Task: estimate the r²SCAN+rVV10 result for non-crystalline tantalum bismuth hafnium titanium oxide (Ta0.47Bi0.19Hf0.18Ti0.16O2.14) (remark: a learned potential made the glass).
Answer: density 7.695 g/cm3, Young's modulus (Y) 97.5 GPa, average cation coordination 5.78, mean bond distance 2.053 Å and formation energy E_f -2.94 eV atom⁻¹

Task: estimate the r²SCAN+rVV10 result for amorphous In41Sn36Al23 oxide (remark: a learned potential made the glass).
Answer: density 6.053 g/cm3, Young's modulus (Y) 126 GPa, average cation coordination 5.47, mean bond distance 2.055 Å and formation energy E_f -2.08 eV atom⁻¹